DFT results

[r2SCAN] CaNi2GeP [I4mm]: magnetic moment per atom = 0.00 μB/atom